Calculated properties

We ran GGA-PBEsol on CuCo6Ta [P4/mmm, tetragonal] ([001] axis strained by +3%, remaining dimensions unchanged) and found that its mean nearest-neighbour distance is 2.507 Å, its smallest first-neighbour distance of tantalum is 2.530 Å and its largest Ta–ligand distance in the first coordination shell is 2.606 Å.
We ran r2SCAN+rVV10 on CdGeO2 [Cm, monoclinic] and found that its mean nearest-neighbour distance is 1.951 Å and its angle between the a and c axes of the conventional cell is 90.01 degrees.
When AuHgNi10 [C2/m, monoclinic] ([010]–[100] shear strain: +2.25%) is calculated with GGA-PBEsol, the mean nearest-neighbour distance is 2.455 Å, the smallest first-neighbour distance of gold is 2.524 Å and the largest Au–ligand distance in the first coordination shell is 2.602 Å.
We ran r2SCAN+rVV10 on PtSnTiSe6 [Cm, monoclinic] (cell parameters taken from TiSnPtS6) and found that its mean nearest-neighbour distance is 2.508 Å and its ⟨dNN⟩ (Se site, 3-fold coordination) is 2.560 Å.
We ran r²SCAN on HfZrTa2N4 [R3m] (on the lattice of HfZrV2N4) and found that its mean nearest-neighbour distance is 2.158 Å and its ⟨dNN⟩ (Ta site, 6-fold coordination) is 2.147 Å.
We ran r²SCAN on Ga4In3AlAs6Sb2 [Pm, monoclinic] (cell parameters taken from AlIn3Ga4P6Sb2) and found that its mean nearest-neighbour distance is 2.469 Å and its ⟨dNN⟩ (As site, 4-fold coordination) is 2.500 Å.
When Bi2ScBa7O2 [I4/mmm, tetragonal] (cell parameters taken from Ba7GaBi2O2) is calculated with r²SCAN, the mean nearest-neighbour distance is 2.958 Å and the ⟨dNN⟩ (Sc site, 12-fold coordination) is 3.927 Å.
When Ni2AgS4 [P2/m] (-2.4% biaxial strain in the (001) plane, other dimensions held) is calculated with r²SCAN, the mean nearest-neighbour distance is 2.246 Å, the smallest first-neighbour distance of silver is 2.431 Å and the largest Ag–ligand distance in the first coordination shell is 2.515 Å.
When 10H-ZnS ([11-20]–[1-100] shear strain: +1.5%) is calculated with r²SCAN, the mean nearest-neighbour distance is 2.330 Å, the smallest first-neighbour distance of sulfur is 2.329 Å and the largest S–ligand distance in the first coordination shell is 2.339 Å.
When Pt2SiSn [Fdd2] (on the lattice of Pt2GeSn) is calculated with GGA-PBEsol, the mean nearest-neighbour distance is 2.544 Å and the ⟨dNN⟩ (Si site, 6-fold coordination) is 2.553 Å.
When V5MnB8 [C2, monoclinic] (under biaxial strain of -1.5% in the (100) plane, other dimensions fixed) is calculated with GGA-PBEsol, the mean nearest-neighbour distance is 1.915 Å, the smallest first-neighbour distance of boron is 1.704 Å and the largest B–ligand distance in the first coordination shell is 1.741 Å.
When ZnSiN2 [R-3m, rhombohedral] (cell parameters taken from ZnCN2) is calculated with r²SCAN, the mean nearest-neighbour distance is 1.667 Å and the ⟨dNN⟩ (Si site, 2-fold coordination) is 1.546 Å.
When anatase TiO2 [I41/amd, tetragonal] ([001]–[100] shear strain: +1.12%) is calculated with HSE06, the mean nearest-neighbour distance is 1.928 Å, the smallest first-neighbour distance of titanium is 1.928 Å and the largest Ti–ligand distance in the first coordination shell is 1.980 Å.
We ran r²SCAN on HgPb3Se2Te2 [Cmmm] (+2.4% biaxial strain in the (010) plane, other dimensions held) and found that its mean nearest-neighbour distance is 3.087 Å, its smallest first-neighbour distance of tellurium is 3.025 Å and its largest Te–ligand distance in the first coordination shell is 3.294 Å.
We ran r²SCAN on In4Rh2IrBa [R-3m, rhombohedral] (under biaxial strain of +4.5% in the (11-20) plane, other dimensions fixed) and found that its mean nearest-neighbour distance is 2.881 Å, its smallest first-neighbour distance of iridium is 2.786 Å and its largest Ir–ligand distance in the first coordination shell is 2.892 Å.
When TaSeS [P-3m1, trigonal] (cell parameters taken from ZrSeS) is calculated with r2SCAN+D3(BJ), the mean nearest-neighbour distance is 2.583 Å and the ⟨dNN⟩ (Ta site, 6-fold coordination) is 2.594 Å.